90° ferroelectric domain wall lying in the (101) plane of Pca2_1 Hf$_{0.5}$Zr$_{0.5}$O$_2$ in the head-to-tail configuration, a twin that exchanges a and c, by the operation (c,-b,a), cations ordered in planes that alternate along b | HSE06 on r2SCAN+rVV10 geometries (remark: not checked against measurements) | computed band gap (of a single domain, on the supercell's k-mesh) 5.7 eV | computed band gap (with the walls, on the supercell's k-mesh) 5.3 eV | valence band edge relative to a single domain's 0.31 eV | conduction band edge relative to a single domain's -0.12 eV | size of the potential step across the wall 0.14 eV
tetragonal (P42/nmc) ZrO$_2$ co-doped with 3.12 at.% Ca and 6.25 at.% Ta (cation basis), zero stress, one Zr$_{29}$Ta$_2$CaO$_{64}$ special quasirandom structure (SQS) | DFT (LDA) (remark: not checked against measurements) | computed band gap (counting any defect levels) 3.9 eV
Mg and Ta co-doped wurtzite AlN (25% and 12.5% of cation sites, respectively), film orientation (0001), +1% biaxial strain, Al$_{30}$Mg$_{12}$Ta$_6$N$_{48}$ simulation cell, one quasi-random structure | HSE06 on r2SCAN+rVV10 geometries (remark: this method missed its lab check) | computed band gap (counting any defect levels) 2.8 eV
polar orthorhombic (Pca21) ZrO$_2$ with Si on 6.25% of the cation sites, film constrained in plane to the (001) net of the polar phase, biaxially strained by +1%, own lowest-energy orientation, alloy modeled by one Zr$_{30}$Si$_2$O$_{64}$ SQS | DFT-PBEsol (remark: not checked against measurements; the best-oriented polar phase is strongly distorted) | computed band gap (counting any defect levels) 3.8 eV